Relaxed structures from a DFT study of the aqueous cleavage of the Si-Si bond of SiH(OH)-SiH2 in the ring SiH(OH)(SiH2)5 (a cluster model of amorphous silicon) by HF2⁻; 3 further explicit waters

They can include metastable forms and fragments. Learned potentials proposed many of the starting structures.

The reactants' complex (2 F, 19 H, 4 O and 6 Si atoms, charge -1, singlet), relaxed in B3LYP-D4 in a continuum of water:
31
pbc="F F F"
O 1.02 0.728 -0.304
Si 1.659 -0.79 -0.57
Si 0.351 -1.761 -2.26
Si -1.891 -1.814 -1.566
Si -2.055 -3.085 0.402
Si -0.701 -2.21 2.111
Si 1.53 -2.094 1.386
F -1.11 4.074 -0.334
F 0.796 4.705 0.762
O -0.065 2.429 -2.28
O 2.255 2.51 1.199
O -1.47 1.6 0.828
H -0.678 1.159 0.46
H 3.082 -0.669 -1.003
H 0.822 -3.157 -2.478
H 0.498 -1.014 -3.541
H -2.367 -0.428 -1.314
H -2.752 -2.41 -2.627
H -1.594 -4.47 0.101
H -3.472 -3.168 0.855
H -0.811 -3.064 3.327
H -1.175 -0.847 2.47
H 2.012 -3.471 1.083
H 2.396 -1.53 2.461
H -0.13 4.417 0.231
H 0.342 1.785 -1.663
H -0.486 3.075 -1.675
H 1.732 3.34 1.081
H 2.172 2.288 2.139
H -1.431 2.497 0.436
H 1.518 1.373 0.284

The products' complex (2 F, 19 H, 4 O and 6 Si atoms, charge -1, singlet), relaxed in B3LYP-D4 in a continuum of water:
31
pbc="F F F"
O 1.216 0.075 1.088
Si 1.713 1.599 0.59
Si 0.935 2.48 -1.455
Si -1.332 1.979 -1.818
Si -1.767 -0.271 -1.31
Si -0.017 -1.669 -2.02
Si -0.022 -3.638 -0.745
F 3.129 0.912 -0.144
F 0.263 2.381 1.346
O -0.907 -0.466 2.785
O -2.21 1.9 2.205
O 2.855 -2.097 0.984
H 0.435 -0.013 1.68
H 2.553 2.392 1.529
H 1.686 2.014 -2.658
H 1.052 3.972 -1.452
H -1.711 2.215 -3.242
H -2.213 2.847 -0.984
H -1.935 -0.43 0.157
H -3.032 -0.736 -1.948
H -0.207 -2.017 -3.457
H 1.29 -0.973 -1.898
H 1.156 -4.501 -1.026
H -1.252 -4.417 -1.057
H -0.04 -3.317 0.705
H -0.622 -0.42 3.71
H -1.491 0.32 2.661
H -2.823 1.818 1.459
H -1.349 2.157 1.803
H 2.395 -2.782 1.489
H 2.252 -1.312 1.021

An intermediate (2 F, 19 H, 4 O and 6 Si atoms, charge -1, singlet), relaxed in B3LYP-D4 in a continuum of water:
31
pbc="F F F"
O 1.129 -2.903 1.568
Si 0.531 -1.262 1.02
Si -1.725 -1.86 0.731
Si -2.234 -1.732 -1.559
Si -1.453 0.288 -2.466
Si 0.901 0.325 -2.506
Si 1.82 -1.175 -0.949
F -0.064 0.513 0.591
F 3.266 -3.137 2.642
O 1.579 2.625 0.741
O -0.34 4.425 1.542
O -2.051 2.163 1.526
H 0.986 -3.64 0.954
H 1.041 -0.676 2.284
H -2.631 -0.921 1.451
H -2.043 -3.236 1.216
H -1.546 -2.848 -2.271
H -3.696 -1.89 -1.812
H -1.98 0.45 -3.853
H -1.974 1.43 -1.668
H 1.37 1.71 -2.214
H 1.361 -0.001 -3.887
H 1.89 -2.531 -1.572
H 3.233 -0.781 -0.664
H 2.357 -3.042 2.174
H 1.007 1.826 0.667
H 1.89 2.79 -0.162
H 0.417 3.85 1.266
H -0.109 4.73 2.433
H -1.396 1.513 1.198
H -1.539 2.999 1.578

An intermediate (2 F, 19 H, 4 O and 6 Si atoms, charge -1, singlet), relaxed in B3LYP-D4 in a continuum of water:
31
pbc="F F F"
O -0.684 -2.157 -0.711
Si -1.125 -2.367 0.851
Si -2.199 -0.492 1.759
Si -0.623 1.254 1.893
Si -1.457 3.183 0.85
Si -2.311 2.531 -1.242
Si -0.969 0.769 -2.063
F 3.556 0.41 0.441
F 0.247 -2.554 1.747
O 2.613 0.105 -1.753
O 3.05 -2.265 1.098
O 2.017 -2.497 -1.497
H -0.783 -1.215 -1.12
H -1.791 -3.684 0.979
H -3.362 -0.123 0.91
H -2.712 -0.853 3.111
H 0.615 0.811 1.197
H -0.268 1.473 3.324
H -0.343 4.164 0.7
H -2.469 3.809 1.751
H -3.713 2.079 -0.976
H -2.468 3.776 -2.062
H -1.341 0.842 -3.536
H 0.32 1.587 -2.149
H 1.771 0.593 -1.857
H 2.36 -0.865 -1.756
H 3.254 -1.313 1.007
H 3.142 0.321 -0.499
H 2.166 -2.292 1.503
H 1.058 -2.478 -1.287
H 2.447 -2.548 -0.611

An intermediate (2 F, 19 H, 4 O and 6 Si atoms, charge -1, singlet), relaxed in B3LYP-D4 in a continuum of water:
31
pbc="F F F"
O -1.567 0.068 1.095
Si -0.186 1.583 0.706
Si -1.467 2.095 -1.202
Si -0.136 2.038 -3.137
Si 1.078 0.031 -3.211
Si 2.645 0.087 -1.466
Si 1.571 0.017 0.623
F 0.898 2.919 0.434
F -1.157 -1.292 3.168
O -1.634 -2.056 -0.591
O 0.742 -0.034 4.437
O -0.945 -3.415 1.684
H -1.626 -0.64 0.4
H -0.632 2.062 2.036
H -2.613 1.169 -1.412
H -2.031 3.47 -1.06
H 0.843 3.161 -3.112
H -0.971 2.202 -4.361
H 1.748 -0.144 -4.53
H 0.153 -1.123 -3.021
H 3.411 1.359 -1.592
H 3.623 -1.032 -1.597
H 1.147 -1.385 0.878
H 2.586 0.371 1.658
H 0.019 -0.51 3.945
H -1.406 -0.441 1.961
H -0.884 -2.043 -1.205
H 0.781 0.842 4.029
H -1.358 -2.653 0.152
H -1.602 -4.063 1.98
H -1.03 -2.643 2.312
